Computed values

GAM run on BeHg2Te3 [Cmc21], (100) surface, 6.5 Å film (remark: doubtful: it includes the strain energy of another functional's geometry) finished: surface energy = 0.08 J/m2
vdW-DF-C09 run on TaRu5Si4 [P4/mmm], (110) face, 8.2 Å slab (remark: doubtful: it includes the strain energy of another functional's geometry) finished: surface energy = 2.56 J/m2
LDA run on Be2ZnTe3 [Cc], (010) face, 18.3 Å slab (remark: doubtful: it includes the strain energy of another functional's geometry) finished: surface energy = 0.61 J/m2
PET-MAD-S 1.6 (machine-learned potential) run on wolframite-type magnesium molybdate [P2/c], (001) face, 9.8 Å slab finished: surface energy = 0.90 J/m2
r2SCAN+rVV10 run on Mn2ZrWO8 [Cmmm], (100) surface, 9.7 Å film (remark: not the ground state) finished: surface energy = 1.61 J/m2
EAM (force field) run on Ta2W4Mo [Cm], (010) face, 11.2 Å slab finished: surface energy = 2.36 J/m2
SG4 run on SrNi4Sn2 [I4/mcm], (101) face, 13.7 Å slab (remark: doubtful: it includes the strain energy of another functional's geometry) finished: surface energy = 1.38 J/m2
PET-MAD-S 1.6 (machine-learned potential) run on BeGeN2 [Pna21], (100) face, 12.9 Å slab finished: surface energy = 2.19 J/m2
SevenNet-l3i5+D3(BJ) (machine-learned potential) run on Ag2HgSnS3Te [Cm], (010) face, 4.1 Å slab finished: surface energy = 0.51 J/m2
PBEsol run on ReFeP [Pnma], (010) face, 3.7 Å slab finished: surface energy = 2.76 J/m2
MEAM (force field) run on Ag7Cu2 [P-1], (100) face, 9.6 Å slab (remark: doubtful: a label or description may not fit the structure that was computed) finished: surface energy = 0.96 J/m2
LDA run on Pd3Zn2Al2 [R-3m], (0001) face, 13.6 Å slab (remark: doubtful: it includes the strain energy of another functional's geometry) finished: surface energy = 1.54 J/m2
r2SCAN+SOC run on AgSnBi [R-3m], (11-20) face, 9.0 Å slab (remark: doubtful: it includes the strain energy of another functional's geometry) finished: surface energy = 0.48 J/m2
r2SCAN run on Zr2Se [P63/mmc], (11-20) surface, 5.2 Å film finished: surface energy = 1.52 J/m2
PET-MAD-S 1.6 (machine-learned potential) run on TiW4 [I4/m], (110) face, 14.9 Å slab finished: surface energy = 4.06 J/m2
PET-OMAD-S (machine-learned potential) run on MgZr2Rh [P4mm], (110) surface, 6.8 Å film finished: surface energy = 1.53 J/m2